DFT results

| Formula | Space group | System | Method | Remark | Net magnetic moment [μB per atom] |
|---|---|---|---|---|---|
| MnGaGe | I4/mmm | (001) surface, 17.2 Å film | DFT (PBEsol) | - | 0.63 |
| AlCr₄V | P4/mmm | (101) face, t_film = 10.9 Å | r2SCAN meta-GGA | doubtful | 0.40 |
| TiIr2RhAl4 | R-3m | (11-20) surface, 4.3 Å film | HISS | not the ground state | 0.13 |
| MgCr5TeSe7 | R3m | - | r2SCAN meta-GGA | - | 1.14 |
| MnMg₂I₆ | P3̄1m | - | LAK | - | 0.56 |
| IrW | - | (110)-oriented film, around 8 Å thick, {100} surface in the parent cubic setting, substitutional Co on the outermost Ir sites | HSE06 hybrid DFT | - | 0.34 |
| NiPt₈ | I4/mmm | (001) face, t_film = 7.7 Å | HSE06 hybrid DFT | - | 0.28 |
| Y3Co2Ni | P4/mmm | (110) surface, 4.7 Å film | r²SCAN+rVV10 | - | 0.34 |
| VSe₅ | Cmcm | freestanding sheet, thickness 1 layer | DFT-LDA | - | 0.16 |
| Hf2TiIrO8 | Cmm2 | - | HISS | - | 0.08 |
| EuCdPb | P63mc | - | HSEsol | - | 2.34 |
| Cu₄Ni₄Pd | I4/mmm | (001) face, t_film = 7.1 Å | r²SCAN+rVV10 | - | 0.32 |
| Mn₃P | Cmcm | (001) face, t_film = 5.2 Å | r2SCAN meta-GGA | not the ground state | 2.83 |
| SrMn2Si2 | Fmmm | - | HSE06 hybrid DFT | - | 1.69 |
| Ni₂Mn | I4₁/amd | (001) face, t_film = 5.4 Å | r2SCAN meta-GGA | - | 1.79 |
| TaV4S8 | C2/m | - | r2SCAN meta-GGA | - | 0.54 |